Task: estimate the DD-RSH-CAM result for H incorporated on the P sublattice (HP) in ordered In0.5Al0.5P in P-4m2.
Answer: minimum H–Al interatomic distance in charge state -2 1.58 Å and off-center displacement of H (charge state -2) 1.08 Å